First-principles data

magnesium indium gallium oxide (Mg3InGaO6) in R3m by DFT (r2SCAN) -> electron DOS mass m_de 0.32 m0, effective density of states in the conduction band at 300 K 4.6e+18 cm^-3, energy separation to the next conduction band 1.11 eV, effective mass of holes 2.4 m0, hole density-of-states effective mass 13 m0, 300 K effective density of valence-band states N_V 1.2e+21 cm^-3
Ca4BiO13P3 in P21/m by DFT (r2SCAN) -> electron DOS mass m_de 2.0 m0, effective density of states in the conduction band at 300 K 7e+19 cm^-3, energy separation to the next conduction band 0.20 eV, effective mass of holes 2.3 m0, hole density-of-states effective mass 4.6 m0, 300 K effective density of valence-band states N_V 2.5e+20 cm^-3
copper nickel oxide (Cu2NiO4) in C2/c by r2SCAN+U -> electron DOS mass m_de 8.0 m0, effective density of states in the conduction band at 300 K 5.6e+20 cm^-3, ΔE to next CB (same spin) 0.06 eV, effective mass of holes 3.7 m0, hole density-of-states effective mass 4.0 m0, 300 K effective density of valence-band states N_V 2e+20 cm^-3
WCoSrBaO6 in R3m by r2SCAN+U -> electron DOS mass m_de 1.8 m0, effective density of states in the conduction band at 300 K 6.1e+19 cm^-3, ΔE to next CB (same spin) 0.57 eV, effective mass of holes 5.8 m0, hole density-of-states effective mass 10 m0, 300 K effective density of valence-band states N_V 7.9e+20 cm^-3
potassium cobalt protactinium oxide (K2Co2PaO6) in P1 by r2SCAN+U -> electron DOS mass m_de 11 m0, effective density of states in the conduction band at 300 K 9.3e+20 cm^-3, ΔE to next CB (same spin) 0.01 eV, absolute energy difference between the majority- and minority-spin conduction band edges 1.37 eV, effective mass of holes 5.3 m0, hole density-of-states effective mass 5.9 m0
radium americium fluoride (Ra2AmF8) in C2/m by DFT (r2SCAN) -> electron DOS mass m_de 17 m0, effective density of states in the conduction band at 300 K 1.8e+21 cm^-3, ΔE to next CB (same spin) 0.13 eV, absolute energy difference between the majority- and minority-spin conduction band edges 1.91 eV, effective mass of holes 6.3 m0, hole density-of-states effective mass 8.6 m0
Pb3SnTe4 in P4/mmm by r2SCAN+rVV10 -> electron DOS mass m_de 0.38 m0, effective density of states in the conduction band at 300 K 5.8e+18 cm^-3, energy separation to the next conduction band 0.00 eV, effective mass of holes 0.099 m0, hole density-of-states effective mass 0.15 m0, 300 K effective density of valence-band states N_V 1.4e+18 cm^-3
Ruddlesden–Popper TiNdNaO4 in P4/nmm by DFT (r2SCAN) -> electron DOS mass m_de 2.4 m0, effective density of states in the conduction band at 300 K 9.1e+19 cm^-3, energy separation to the next conduction band 0.00 eV, effective mass of holes 4.8 m0, hole density-of-states effective mass 12 m0, 300 K effective density of valence-band states N_V 1e+21 cm^-3
Ac2AsH2Cl in P-3m1 by DFT (r2SCAN) -> electron DOS mass m_de 0.39 m0, effective density of states in the conduction band at 300 K 6.2e+18 cm^-3, energy separation to the next conduction band 0.88 eV, effective mass of holes 0.61 m0, hole density-of-states effective mass 0.97 m0, 300 K effective density of valence-band states N_V 2.4e+19 cm^-3
strontium manganese americium oxide (Sr2MnAmO6) in Fm-3m by r2SCAN+U -> electron DOS mass m_de 5.9 m0, effective density of states in the conduction band at 300 K 3.6e+20 cm^-3, ΔE to next CB (same spin) 0.09 eV, effective mass of holes 0.44 m0, hole density-of-states effective mass 1.8 m0, 300 K effective density of valence-band states N_V 6.2e+19 cm^-3
spinel CdLu2Se4 by r2SCAN+rVV10 -> electron DOS mass m_de 0.20 m0, effective density of states in the conduction band at 300 K 2.2e+18 cm^-3, energy separation to the next conduction band 1.26 eV, effective mass of holes 0.78 m0, hole density-of-states effective mass 1.9 m0, 300 K effective density of valence-band states N_V 6.6e+19 cm^-3
BaZrP2O8 in P-3 by DFT (r2SCAN) -> electron DOS mass m_de 5.4 m0, effective density of states in the conduction band at 300 K 3.2e+20 cm^-3, energy separation to the next conduction band 0.04 eV, effective mass of holes 6.5 m0, hole density-of-states effective mass 14 m0, 300 K effective density of valence-band states N_V 1.3e+21 cm^-3
C14H18O8 in P21 by r2SCAN+rVV10 -> electron DOS mass m_de 13 m0, effective density of states in the conduction band at 300 K 1.2e+21 cm^-3, energy separation to the next conduction band 0.00 eV, hole density-of-states effective mass 15 m0, 300 K effective density of valence-band states N_V 1.4e+21 cm^-3, energy separation ΔE to the next valence band 0.00 eV
copper niobium sulfide (CuNbS3) in Pnma by DFT (r2SCAN) -> electron DOS mass m_de 3.1 m0, effective density of states in the conduction band at 300 K 1.4e+20 cm^-3, energy separation to the next conduction band 0.00 eV, effective mass of holes 1.1 m0, hole density-of-states effective mass 2.6 m0, 300 K effective density of valence-band states N_V 1e+20 cm^-3
rubidium lithium lutetium oxide (RbLiLu2O4) in Cmcm by DFT (r2SCAN) -> electron DOS mass m_de 0.80 m0, effective density of states in the conduction band at 300 K 1.8e+19 cm^-3, energy separation to the next conduction band 0.20 eV, effective mass of holes 3.4 m0, hole density-of-states effective mass 5.0 m0, 300 K effective density of valence-band states N_V 2.8e+20 cm^-3
NiMnSe2O8 in P-3m1 by r2SCAN+U -> electron DOS mass m_de 0.47 m0, effective density of states in the conduction band at 300 K 8.1e+18 cm^-3, ΔE to next CB (same spin) 0.52 eV, effective mass of holes 2.2 m0, hole density-of-states effective mass 3.9 m0, 300 K effective density of valence-band states N_V 2e+20 cm^-3
Gd2Ba3O5Br2 in I4/mmm by DFT (r2SCAN) -> electron DOS mass m_de 0.78 m0, effective density of states in the conduction band at 300 K 1.7e+19 cm^-3, ΔE to next CB (same spin) 0.18 eV, effective mass of holes 1.7 m0, hole density-of-states effective mass 6.5 m0, 300 K effective density of valence-band states N_V 4.2e+20 cm^-3
P2O5 in P41212 by DFT (r2SCAN) -> electron DOS mass m_de 0.52 m0, effective density of states in the conduction band at 300 K 9.4e+18 cm^-3, energy separation to the next conduction band 1.78 eV, effective mass of holes 3.7 m0, hole density-of-states effective mass 3.7 m0, 300 K effective density of valence-band states N_V 1.8e+20 cm^-3
Ba3As14 in P21/c by r2SCAN+rVV10 -> electron DOS mass m_de 2.7 m0, effective density of states in the conduction band at 300 K 1.1e+20 cm^-3, energy separation to the next conduction band 0.00 eV, effective mass of holes 1.3 m0, hole density-of-states effective mass 3.0 m0, 300 K effective density of valence-band states N_V 1.3e+20 cm^-3
potassium indium uranium chloride (KInUCl6) in P-31c by r2SCAN+U -> electron DOS mass m_de 22 m0, effective density of states in the conduction band at 300 K 2.5e+21 cm^-3, ΔE to next CB (same spin) 0.00 eV, absolute energy difference between the majority- and minority-spin conduction band edges 0.89 eV, effective mass of holes 4.7 m0, hole density-of-states effective mass 3.4 m0
cerium osmium iodide (Ce3OsI3) in P21/m by r2SCAN+rVV10 -> electron DOS mass m_de 4.0 m0, effective density of states in the conduction band at 300 K 2e+20 cm^-3, ΔE to next CB (same spin) 0.00 eV, effective mass of holes 11 m0, hole density-of-states effective mass 8.2 m0, 300 K effective density of valence-band states N_V 5.9e+20 cm^-3
CoLa8BaSi6O26 in P1 by r2SCAN+U -> electron DOS mass m_de 16 m0, effective density of states in the conduction band at 300 K 1.5e+21 cm^-3, ΔE to next CB (same spin) 0.57 eV, absolute energy difference between the majority- and minority-spin conduction band edges 0.84 eV, effective mass of holes 20 m0, hole density-of-states effective mass 8.4 m0
RbFrAt2O6 in Pm by DFT (r2SCAN) -> electron DOS mass m_de 0.49 m0, effective density of states in the conduction band at 300 K 8.5e+18 cm^-3, energy separation to the next conduction band 0.15 eV, effective mass of holes 0.51 m0, hole density-of-states effective mass 0.48 m0, 300 K effective density of valence-band states N_V 8.4e+18 cm^-3
barium yttrium chromium oxide (BaYCrO4) in Pnma by r2SCAN+U -> electron DOS mass m_de 4.4 m0, effective density of states in the conduction band at 300 K 2.3e+20 cm^-3, ΔE to next CB (same spin) 0.02 eV, effective mass of holes 11 m0, hole density-of-states effective mass 5.9 m0, 300 K effective density of valence-band states N_V 3.6e+20 cm^-3